r2SCAN+rVV10 predicts that SnKP (R-3m) has a magnetic moment per atom of 0.00 μB/atom.